Simulation summary

formula, symmetry, case, theory, remark, result
Ti2W3C2N3, "P3m1, #156", "neutral nitrogen vacancy (site 3 of 3), periodic cell with 40 atoms", DFT-r2SCAN, doubtful, total spin moment per cell 5.214 μB
Cs2InCl5, P4/mmm, "Se substituting for Cl (6-fold site), 1 in 20", DFT-r2SCAN, -, total spin moment per cell 1 μB; highest spin moment of any atom 0.610 μB
O1-NiO2, -, "phosphorus-on-oxygen substitution, 1/18 substitution", DFT (LDA), doubtful, total spin moment per cell 0.208 μB; highest spin moment of any atom 0.036 μB
orthorhombic MgGeN2, Pna21, "Bi substituting for Ge, 1 in 8", DFT (LDA), -, total spin moment per cell 0.925 μB; highest spin moment of any atom 0.172 μB
BaB2VO6, R-3, "Al substituting for B, 1 in 8", DFT-r2SCAN, -, total spin moment per cell 4 μB; highest spin moment of any atom 0.963 μB
TiGaF5, C2/c, "neutral F vacancy (site 3 of 3), 28-atom cell", MS-PBEl, -, total spin moment per cell 1 μB; highest spin moment of any atom 0.378 μB
murdochite-type Mg6MnO8, -, "sodium-on-magnesium substitution, doped with 16.7% sodium", DFT-PBEsol, -, total spin moment per cell 2 μB; highest spin moment of any atom 1.872 μB
double perovskite Ca2MnWO6, -, "molybdenum-on-tungsten substitution, 1/4 substitution", DFT-r2SCAN, not the ground state, total spin moment per cell 20 μB; highest spin moment of any atom 4.255 μB
CsSnFBr2, "P-1, #2", "neutral bromine vacancy (site 1 of 2), periodic cell with 30 atoms", DFT (LDA), -, total spin moment per cell 1 μB; highest spin moment of any atom 0.689 μB
Ca4Bi2O, I4/mmm, "neutral Ca vacancy (10-fold site), 35-atom cell", rMS-RPBEl, "doubtful: the moment doesn't fit the electron count, so bands are partly filled on this k-mesh", total spin moment per cell 0.531 μB; highest spin moment of any atom 0.038 μB
K2HSBr, "P21/m, #11", "barium-on-potassium substitution (7-fold site), 1/12 substitution", DFT-r2SCAN, doubtful: this method may have relaxed the cell to another structure than the given one, total spin moment per cell 1 μB; highest spin moment of any atom 0.311 μB
CdSiP2, I-42d, "Cu substituting for Si, 1 in 10", SCAN+rVV10, "doubtful: the moment doesn't fit the electron count, so bands are partly filled on this k-mesh", total spin moment per cell 0.750 μB; highest spin moment of any atom 0.116 μB
Zr2N2Se, "P63/mmc, #194", "silicon-on-nitrogen substitution, 1/16 substitution", DFT (LDA), doubtful, total spin moment per cell 0.185 μB; highest spin moment of any atom 0.022 μB
CuAsSe2, "Pnma, #62", "manganese-on-copper substitution, doped with 25% manganese", MVS, "doubtful: the moment doesn't fit the electron count, so bands are partly filled on this k-mesh", total spin moment per cell 4.565 μB; highest spin moment of any atom 4.305 μB
Ru2NiCu intermetallic, "P4/mmm, #123", "manganese-on-copper substitution, 1/9 substitution", WC, doubtful, total spin moment per cell 0.338 μB
ordered Cs0.5Rb0.5NaS, "P4mm, #99", "neutral sodium vacancy, periodic cell with 48 atoms", DD-r2SCANH, doubtful, total spin moment per cell 1 μB
MgCd5STe5, "P3m1, #156", "bismuth-on-sulfur substitution, 1/4 substitution", DFT-PBEsol, -, total spin moment per cell 1 μB; highest spin moment of any atom 0.246 μB
HfVCo4, F-43m, "neutral Co vacancy, 24-atom cell", DFT-r2SCAN, doubtful, total spin moment per cell 28.8 μB; highest spin moment of any atom 1.807 μB
AgCrTiS4 (silver chromium titanium sulfide), "P2/m, #10", "neutral titanium vacancy, periodic cell with 28 atoms", DFT-PBEsol, -, total spin moment per cell 10.01 μB; highest spin moment of any atom 2.524 μB
SrMnF5 (strontium manganese fluoride), "C2/c, #15", "oxygen-on-fluorine substitution (site 1 of 3), 1/20 substitution", DFT-PBEsol, not the ground state, total spin moment per cell 15 μB; highest spin moment of any atom 3.294 μB
Rb2SeCl6, "Fm-3m, #225", "neutral chlorine antisite on the selenium site, periodic cell with 36 atoms", DFT-r2SCAN, -, total spin moment per cell 1 μB; highest spin moment of any atom 0.372 μB
KLi2F3 (potassium lithium fluoride), "I4/mmm, #139", "neutral fluorine vacancy (4-fold site), periodic cell with 54 atoms", DFT-r2SCAN, -, total spin moment per cell 1 μB; highest spin moment of any atom 0.019 μB
rock-salt CdS, "Fm-3m, #225", "titanium-on-cadmium substitution, 1/27 substitution", DFT-r2SCAN, "doubtful: the moment doesn't fit the electron count, so bands are partly filled on this k-mesh", total spin moment per cell 1.25 μB; highest spin moment of any atom 1.058 μB
ZrW2O8 (zirconium tungsten oxide), "Pmn21, #31", "lanthanum-on-zirconium substitution, 1/4 substitution", r2SCAN+rVV10, -, total spin moment per cell 1 μB; highest spin moment of any atom 0.247 μB